Simulation summary

Within r2SCAN+rVV10, Ca3Al2GaSi2TaO14 in No. 5 (remark: doubtful: it includes the strain energy of another functional's geometry) is found to have an enthalpy of mixing ΔH_mix from the P321 end members Ca3Ga3Si2TaO14 and Ca3Al3Si2TaO14 of 0.393 meV per atom.